Q: What does r²SCAN give for a Zn atom (bonded to 4 O; 2.59 Å from the defect) at interstitial H (charge -1; as a hydroxyl; nearest metals Zn at 2.5 Å, Zn at 2.6 Å, Zn at 2.6 Å, In at 2.7 Å and In at 2.8 Å) in amorphous indium zinc oxide with an atomic In:Zn ratio of 2:1 (remark: not checked against measurements; a learned potential made the glass; it may ionize in a larger cell; metals trap two of the electrons, and in HSE06 such forms are almost never as stable as charge +1; without the cell's charged background, about 0.2 eV higher per unit of positive charge; with the core hole its sign may differ)?
A: The initial-state ΔBE(Zn 1s) vs. the Zn mean in the defect-free film is 0.44 eV and the Zn 1s binding energy shift in the initial-state approximation, relative to the same atom without the defect is -0.17 eV.

Task: estimate the r²SCAN result for a Zn atom (bonded to 4 O; 3.10 Å from the defect) at an O vacancy with one H 2.6 Å away (charge +1; as H on metal; the missing O was bonded to 1 In and 3 Zn; the metals nearest to the vacant site are Zn at 2.4 Å, Zn at 2.6 Å, Zn at 2.7 Å, In at 2.9 Å and Zn at 3.1 Å) in amorphous indium zinc oxide with an atomic In:Zn ratio of 1:5 (remark: not checked against measurements; a learned potential made the glass; includes a lasting rearrangement of the glass; without the cell's charged background, about 0.2 eV higher per unit of positive charge; with the core hole its sign may differ).
Answer: initial-state ΔBE(Zn 1s) vs. the Zn mean in the defect-free film 0.51 eV and Zn 1s binding energy shift in the initial-state approximation, relative to the same atom without the defect 0.26 eV

Q: What does r²SCAN give for a Zn atom (neighbours O at 1.91, 2.03 and 2.05 Å; H at 1.66 Å; nearest metal Zn at 2.55 Å; 1.66 Å from the defect) at an O vacancy holding two H (charge 0; as two H on metals; the missing O was bonded to 1 Ga and 3 Zn; nearest metals Ga at 1.7 Å, Zn at 2.2 Å, Zn at 2.4 Å, Zn at 2.5 Å and Zn at 3.3 Å) in amorphous gallium zinc oxide with an atomic Ga:Zn ratio of 1:2 (remark: not checked against measurements; a learned potential made the glass; includes a lasting rearrangement of the glass; with the core hole its sign may differ)?
A: The initial-state ΔBE(Zn 1s) vs. the Zn mean in the defect-free film is 0.64 eV and the Zn 1s binding energy shift in the initial-state approximation, relative to the same atom without the defect is 0.17 eV.

Q: What does r²SCAN give for a Zn atom (bonded to 4 O; 2.80 Å from the defect) at interstitial H (charge -1; as H on metal; nearest metals Zn at 1.6 Å, Zn at 1.7 Å, Zn at 2.8 Å, Zn at 2.8 Å and Ga at 3.0 Å) in In-Ga-Zn oxide (amorphous, 2:1:3 metal atomic ratio) (remark: not checked against measurements; a learned potential made the glass; usually not the lowest form at this charge; without the cell's charged background, about 0.2 eV higher per unit of positive charge; with the core hole its sign may differ)?
A: The initial-state ΔBE(Zn 1s) vs. the Zn mean in the defect-free film is -0.03 eV and the Zn 1s binding energy shift in the initial-state approximation, relative to the same atom without the defect is -0.02 eV.

Task: estimate the r²SCAN result for a Zn atom (bonded to 4 O; 3.93 Å from the defect) at interstitial H (charge -1; as a hydroxyl; nearest metals Zn at 2.4 Å, Zn at 2.5 Å, Zn at 2.5 Å, Zn at 2.6 Å and Ga at 2.8 Å) in amorphous gallium zinc oxide with an atomic Ga:Zn ratio of 1:5 (remark: not checked against measurements; a learned potential made the glass; metals trap two of the electrons, and in HSE06 such forms are almost never as stable as charge +1; includes a lasting rearrangement of the glass; without the cell's charged background, about 0.2 eV higher per unit of positive charge; with the core hole its sign may differ).
Answer: initial-state ΔBE(Zn 1s) vs. the Zn mean in the defect-free film -0.06 eV and Zn 1s binding energy shift in the initial-state approximation, relative to the same atom without the defect -0.28 eV

Q: What does r²SCAN give for a Zn atom (bonded to 4 O; 2.69 Å from the defect) at interstitial H (charge +1; as a hydroxyl; nearest metals Zn at 2.3 Å, Ga at 2.3 Å, Zn at 2.4 Å, Ga at 2.6 Å and Ga at 2.6 Å) in amorphous Ga-Zn oxide (Ga:Zn = 1:1) (remark: not checked against measurements; a learned potential made the glass; without the cell's charged background, about 0.2 eV higher per unit of positive charge; with the core hole its sign may differ)?
A: The initial-state ΔBE(Zn 1s) vs. the Zn mean in the defect-free film is 0.10 eV and the Zn 1s binding energy shift in the initial-state approximation, relative to the same atom without the defect is 0.22 eV.

Q: What does r²SCAN give for a Zn atom (bonded to 5 O; to 4 O without the defect; 3.90 Å from the defect) at an O vacancy (charge +2; the missing O was bonded to 2 In and 2 Zn; nearest metals In at 2.4 Å, Zn at 2.5 Å, Zn at 2.7 Å, In at 2.8 Å and Zn at 2.9 Å) in amorphous indium zinc oxide with an atomic In:Zn ratio of 1:2 (remark: not checked against measurements; a learned potential made the glass; includes a lasting rearrangement of the glass; without the cell's charged background, about 0.2 eV higher per unit of positive charge; with the core hole its sign may differ)?
A: The initial-state ΔBE(Zn 1s) vs. the Zn mean in the defect-free film is -0.15 eV and the Zn 1s binding energy shift in the initial-state approximation, relative to the same atom without the defect is 0.14 eV.

Q: What does r²SCAN give for a Zn atom (bonded to 3 O; to 4 O without the defect; 2.53 Å from the defect) at an O vacancy with one H 3.7 Å away (charge -1; as H on metal; the missing O was bonded to 1 In and 2 Zn; the metals nearest to the vacant site are In at 1.7 Å, Zn at 1.8 Å, Zn at 1.9 Å, Zn at 2.5 Å and Zn at 3.2 Å) in reduced-density amorphous InGaZnO4 (ρ = 5.24 g cm⁻³) (remark: not checked against measurements; a learned potential made the glass; metals trap two of the electrons, and in HSE06 such forms are almost never as stable as charge +1; without the cell's charged background, about 0.2 eV higher per unit of positive charge; with the core hole its sign may differ)?
A: The initial-state ΔBE(Zn 1s) vs. the Zn mean in the defect-free film is 0.62 eV and the Zn 1s binding energy shift in the initial-state approximation, relative to the same atom without the defect is 0.73 eV.